DFT results

With HSE06 on r2SCAN+rVV10 geometries, we obtain for a vacuum-separated Hf$_{0.5}$Zr$_{0.5}$O$_2$ (110) slab containing 6 cation planes and constructed from the tetragonal structure (space group P42/nmc) (indices based on a 3.6 × 3.6 × 5.2 Å unit cell, alternating Hf/Zr layers, 1 substitution(s) of 2 F for one O per 26 Å² on each side) (remark: not checked against measurements) a total energy of the corresponding bulk phase relative to the bulk m-phase (P21/c) of 124.8 meV per cation.
Calculations on a freestanding (001)-oriented HfO$_2$ thin film 4 cation layers thick, cut from the ferroelectric orthorhombic Pca2_1 phase (1 by 2 cell, polar axis c, positive face gains and negative face loses 1 O²⁻ per 52 Å² cell, face names follow the film's polarization when cut) with one-shot HSE06 on r2SCAN+rVV10 orbitals and geometries (remark: not checked against measurements) yield a total energy of the corresponding bulk phase relative to the bulk m-phase (P21/c) of 71.9 meV per cation.
With LDA on r2SCAN+rVV10 geometries, we obtain for a freestanding (100)-oriented nonpolar Pbcn ZrO$_2$ thin film with a thickness of 8 cation layers (pristine surface, indexed using lattice parameters 5.0, 5.6 and 5.2 Å) (remark: not checked against measurements) a total energy of the corresponding bulk phase relative to the bulk m-phase (P21/c) of 198.1 meV per cation.